First-principles data

DFT-r2SCAN gives CaLa2SnO6 (R-3) an energy offset between the first and second valence bands of 0.29 eV. r²SCAN+rVV10 gives Cs₂PdH₂ (I4/mmm) an energy offset between the first and second valence bands of 0.43 eV. DFT-r2SCAN predicts that Ba₂BiPaO₆ (Fm3̄m) has an energy offset between the first and second valence bands of 1.61 eV. DFT-r2SCAN gives ScIn₃F₆ (Fmmm) an energy offset between the first and second valence bands of 0.00 eV. r²SCAN+rVV10 gives Tl₃PmDy₂Se₆ (C2/m) an energy offset between the first and second valence bands of 1.02 eV. DFT-r2SCAN predicts that RbAlBP₂O₈(OH) (P2₁/c) has an energy offset between the first and second valence bands of 0.00 eV. DFT-r2SCAN predicts that BaGa₄Sb₂O₁₂ (I4/m) has an energy offset between the first and second valence bands of 0.12 eV. r²SCAN+rVV10 predicts that Na₃InS₃ (C2/c) has an energy offset between the first and second valence bands of 0.00 eV. DFT-r2SCAN gives SrSbO₂F (P2₁/m) an energy offset between the first and second valence bands of 1.42 eV. r²SCAN+rVV10 gives Pb₂Cu(OH)₂Cl₃ (I4₁/acd) an energy offset between the first and second valence bands of 0.00 eV. DFT-r2SCAN gives RbHB₂P₂O₉ (P2₁/c) an energy offset between the first and second valence bands of 0.00 eV. DFT-r2SCAN predicts that Ho2SiO4S (Pbcm) has an energy offset between the first and second valence bands of 0.00 eV. r²SCAN+rVV10 gives K₄Ba₂GeP₄ (Cc) an energy offset between the first and second valence bands of 0.02 eV. r²SCAN+rVV10 gives Cs3SbS4·H2O (P21/c) an energy offset between the first and second valence bands of 0.00 eV. DFT-r2SCAN gives BiF3 (P-3c1) an energy offset between the first and second valence bands of 0.00 eV. r²SCAN+rVV10 gives C₁₃H₁₈N₄O₂ (P1̄) an energy offset between the first and second valence bands of 0.00 eV.